Task: estimate the DFT (r2SCAN) result for ZnCd₂S₃ (space group Cmc2₁).
Answer: min. optical phonon freq. at Γ (imag. as negative) 48.30 cm⁻¹, average electronic part of the relative permittivity 5.423 and static refractive index n(0) averaged over directions 2.329